* Nb10PbSi (space group C2/m, No. 12): PBEsol density of states within about 0.4 eV of the Fermi level 0.898 states/eV per atom
* Ta8AlGaGe2 (space group P422), -2.4% biaxial strain in the (001) plane: r2SCAN+SOC density of states within about 0.4 eV of the Fermi level 0.511 states/eV per atom, energy relative to the unstrained cell 23.11 meV/atom, mean in-plane stress, positive in tension -9.038 GPa
* Sn7Ge6PbSi2 (space group Pm, No. 6): r2SCAN+rVV10 density of states within about 0.4 eV of the Fermi level 0.080 states/eV per atom, energy of mixing from Sn7Ge6Si3 and Sn7Ge6Pb3 in the Pm structure 16.62 meV/atom
* ordered TiMoS2.5Se1.5 (space group P3m1, No. 156), under +1.12% shear between [11-20] and [1-100]: HSE06+D3(BJ) density of states within about 0.4 eV of the Fermi level 0.116 states/eV per atom, energy relative to the unstrained cell 0.502 meV/atom, shear stress 0.784 GPa
* InGa5N5Sb (space group P3m1): r2SCAN+SOC density of states within about 0.4 eV of the Fermi level 0.098 states/eV per atom
* Sc3CuIn2 (space group P4/mmm, No. 123): PBEsol density of states within about 0.4 eV of the Fermi level 0.796 states/eV per atom, spin polarisation near the Fermi level 1.52 %, largest spin moment on one atom 0.168 μB
* Ba2Ga3Si (space group P6/mmm, No. 191), (11-20) plane strained biaxially by -2%: optB86b-vdW density of states within about 0.4 eV of the Fermi level 0.506 states/eV per atom
* ZrTi2CuIn2 (space group I4/mmm, No. 139): r2SCAN+D3(BJ)-ATM density of states within about 0.4 eV of the Fermi level 0.872 states/eV per atom
* WMo2O8 (space group P-3m1, No. 164), (0001) plane strained biaxially by +3%: LDA density of states within about 0.4 eV of the Fermi level 0.316 states/eV per atom
* Mg3La2 (space group C2/m, No. 12): PBEsol (remark: doubtful: the cells may differ in a second way, such as a distortion that only some of them made, so their differences needn't come from the stated change) density of states within about 0.4 eV of the Fermi level 0.881 states/eV per atom, highest zone-centre vibration of the computed cell 227.5 cm⁻¹
* HfZnGa2 (space group C2/m, No. 12): N12 density of states within about 0.4 eV of the Fermi level 0.277 states/eV per atom
* Au2InBi2Sb (space group P-4m2, No. 115): HSE06 density of states within about 0.4 eV of the Fermi level 0.385 states/eV per atom
* PdPt2TeS4Se (space group P1, No. 1): SOGGA density of states within about 0.4 eV of the Fermi level 0.310 states/eV per atom
* HfWMo2Te8 (space group C2, No. 5): LDA density of states within about 0.4 eV of the Fermi level 0.509 states/eV per atom
* Pb3W2N6 (space group I4/mmm), on the lattice of Ca3W2N6: HSE06 density of states within about 0.4 eV of the Fermi level 0.076 states/eV per atom
* Co2RhNi3Cd6 (space group Immm), on the lattice of Co2RhNi3Zn6: HSE06 density of states within about 0.4 eV of the Fermi level 0.331 states/eV per atom
* Ca2Rh2Ag (space group C2/m, No. 12): r²SCAN density of states within about 0.4 eV of the Fermi level 0.660 states/eV per atom
* Y2CrN (space group C2/m, No. 12): PBEsol density of states within about 0.4 eV of the Fermi level 0.795 states/eV per atom, spin polarisation near the Fermi level -3.50 %, largest spin moment on one atom 3.548 μB
* ZrTa3Si4Te4 (space group I4mm, No. 107), (001) plane strained biaxially by +2.4%: HSE06+D3(BJ) density of states within about 0.4 eV of the Fermi level 0.319 states/eV per atom, energy relative to the unstrained cell 15.73 meV/atom, mean in-plane stress, positive in tension 5.066 GPa
* Mo3ZrSe8 (space group P-3m1), on the lattice of Hf3ZrSe8: LDA density of states within about 0.4 eV of the Fermi level 0.848 states/eV per atom, largest spin moment on one atom 0.000 μB
* Ag5Au (space group Pmmm, No. 47): PBEsol density of states within about 0.4 eV of the Fermi level 0.257 states/eV per atom, highest zone-centre vibration of the computed cell 173.3 cm⁻¹
* In7N3As3Sb (space group Imm2), -1.6% uniaxial strain along [001]: WC density of states within about 0.4 eV of the Fermi level 0.150 states/eV per atom
* Mg3Sc6HfTi2 (space group Cmmm, No. 65): r²SCAN density of states within about 0.4 eV of the Fermi level 1.008 states/eV per atom, highest zone-centre vibration of the computed cell 254.8 cm⁻¹, energy of mixing from MgSc2Hf and MgSc2Ti in the P4/mmm structure 5.766 meV/atom
* tin sesquiselenide (space group C2/m, No. 12): optPBE-vdW density of states within about 0.4 eV of the Fermi level 0.503 states/eV per atom
* NbSO (space group Pm): TM density of states within about 0.4 eV of the Fermi level 0.446 states/eV per atom
* YScB4 (space group Pmma), 2 + 2 superlattice: HSE06 density of states within about 0.4 eV of the Fermi level 0.241 states/eV per atom
* ordered NbSe1.75S0.25 (space group R3m, No. 160): r2SCAN+D3(BJ)-ATM density of states within about 0.4 eV of the Fermi level 0.661 states/eV per atom
* HfTiGe (space group Ima2, No. 46): r2SCAN+rVV10 density of states within about 0.4 eV of the Fermi level 0.481 states/eV per atom, energy of mixing from Hf2Ge and Ti2Ge in the I4/mcm structure 27.43 meV/atom
* In4Al3N2Sb5 (space group R3m): HSE06 density of states within about 0.4 eV of the Fermi level 0.134 states/eV per atom
* PtTiNb2S8 (space group P3m1, No. 156), (0001) plane strained biaxially by +2.4%: r2SCAN+D3(BJ) density of states within about 0.4 eV of the Fermi level 0.422 states/eV per atom, energy relative to the unstrained cell 13.29 meV/atom, mean in-plane stress, positive in tension 4.391 GPa
* ordered Sr1.75Ca0.25P (space group R3m, No. 160): optB88-vdW density of states within about 0.4 eV of the Fermi level 0.539 states/eV per atom
* ordered Ba0.25Sr0.75NiSi (space group I4mm, No. 107), (100) plane strained biaxially by +0.75%: r2SCAN+SOC density of states within about 0.4 eV of the Fermi level 0.653 states/eV per atom, energy relative to the unstrained cell 0.512 meV/atom, mean in-plane stress, positive in tension 0.454 GPa